Crystal, Space group, Functional, Result
hafnium germanate (HfGeO4), "I-4m2, #119", r²SCAN, "softest optical mode frequency at q = 0 (negative if unstable) 142.9 cm-1; κl,avg (300 K) 13.37 W/(m K); κL perpendicular to c at 300 K 14.82 W/(m K); direction-averaged lattice contribution to the thermal conductivity at 300 K with every element isotopically pure 13.45 W/(m K)"
Pt2Cu5Ni, I4/mmm, GGA-PBEsol, softest optical mode frequency at q = 0 (negative if unstable) 66.82 cm-1